Calculated properties

| Formula | Symmetry | System | Theory | Remark | Substitution energy [eV] |
|---|---|---|---|---|---|
| Ga4Te3Se | P-3m1 | P substituting for Te (P_Te) (site 3 of 3), substituted fraction x = 1/18 | MACE-MPA-0+D3(BJ) (machine-learned potential) | - | 0.47 |
| Nb2SSe3 | P3m1 | P substituting for S (P_S), substituted fraction x = 1/4 | PBE+D3(BJ) | - | 1.75 |
| GaAl2N3 | P3m1 | In substituting for Ga (In_Ga) (site 2 of 2), substituted fraction x = 1/8 | LDA | doubtful: it includes the strain energy of another functional's geometry | 1.94 |
| WMoS3Te | P3m1 | P substituting for S (P_S) (site 3 of 3), substituted fraction x = 1/12 | PET-OMat-S+D3(BJ) (machine-learned potential) | - | 1.29 |
| PtPdSi2 | P2_1/m | In substituting for Si (In_Si) (site 1 of 2), at a (010) biaxial strain of -3% (ordered structure's axes), site fraction 1/16 | PBE | doubtful: it includes the strain energy of another functional's geometry | 0.73 |
| HfZrTi2O8 | P2 | Nb substituting for Ti (Nb_Ti) (site 2 of 2), substituted fraction x = 1/4 | PBEsol | - | 1.86 |
| TaNbCN | P3m1 | B substituting for C, 1 in 9 | MACE-MPA-0 (machine-learned potential) | - | 0.11 |
| Ge2SSe | Pmn21 | I substituting for S, 1 in 8 | PET-MAD-S 1.6 (machine-learned potential) | doubtful: it includes the strain energy of another functional's geometry | 0.74 |